Simulation summary

Compound  Symmetry  System  Theory  Calculated band gap [eV]
NaCu3O2  R-3m, #166  at p = 2.5 GPa  HSE03  2.50